Simulation summary

Within SCAN, TaSiCSn [Pmm2] is found to have a D(E) averaged from about 0.2 eV below to about 0.2 eV above EF of 0.533 states/eV per atom and a mean magnitude of the group velocity on the Fermi surface of 3.800 10⁵ m/s.

PbSnGe2 [R3m] (+1% [0001] uniaxial strain, lateral dimensions fixed) was studied in GGA-PBEsol, where its D(E) averaged from about 0.2 eV below to about 0.2 eV above EF equals 0.140 states/eV per atom.

Within GGA-PBE, ordered Ta1.5Nb1.5Ge [R32] is found to have a D(E) averaged from about 0.2 eV below to about 0.2 eV above EF of 1.214 states/eV per atom.

AuAg7InSn [Pm] (+1.6% uniaxial strain along [001], other dimensions held) was studied in GGA-PBEsol, where its D(E) averaged from about 0.2 eV below to about 0.2 eV above EF equals 0.316 states/eV per atom, its E_strained − E_unstrained equals 1.931 meV per atom and its σ (uniaxial, tension positive) equals 2.076 GPa.

Within GGA-PBE, Ru2SrBaO6 [Imm2] (+1% biaxial strain in (001), no Poisson relaxation) is found to have a D(E) averaged from about 0.2 eV below to about 0.2 eV above EF of 0.379 states/eV per atom, a spin polarization P close to the Fermi level of -46.66 %, a maximum atom-resolved spin moment of 1.349 Bohr magnetons, an E_strained − E_unstrained of 2.556 meV per atom and an average of the two in-plane principal stresses (tension taken as positive) of 3.510 GPa.

Within r²SCAN, Ru2YSi2 [I4/mmm] is found to have a D(E) averaged from about 0.2 eV below to about 0.2 eV above EF of 0.443 states/eV per atom.

Within GGA-PBEsol, RuTiSr2O6 [P4/mmm] (uniaxially strained by -1.5% along [100]) is found to have a D(E) averaged from about 0.2 eV below to about 0.2 eV above EF of 0.382 states/eV per atom.

Sn2CuAu [P-6m2] (-1.6% equibiaxial strain in (0001)) was studied in GGA-PBE, where its D(E) averaged from about 0.2 eV below to about 0.2 eV above EF equals 0.361 states/eV per atom, its E_strained − E_unstrained equals 4.874 meV per atom and its average of the two in-plane principal stresses (tension taken as positive) equals -2.207 GPa.

Within PBE+D3(BJ), TiTaS2Se2 [C2/m] is found to have a D(E) averaged from about 0.2 eV below to about 0.2 eV above EF of 0.416 states/eV per atom.

GdBa [Pm-3m] was studied in GGA-PBE (remark: doubtful), where its D(E) averaged from about 0.2 eV below to about 0.2 eV above EF equals 2.385 states/eV per atom and its spin polarization P close to the Fermi level equals -32.73 %.

NbWS2Se2 [P-6m2] (+1.5% uniaxial strain along [0001]) was studied in PBE+D3(BJ), where its D(E) averaged from about 0.2 eV below to about 0.2 eV above EF equals 0.479 states/eV per atom, its E_strained − E_unstrained equals 0.641 meV per atom and its σ (uniaxial, tension positive) equals 0.881 GPa.

Within DFT-LDA, Al4C2Ge [R3m] is found to have a D(E) averaged from about 0.2 eV below to about 0.2 eV above EF of 0.250 states/eV per atom.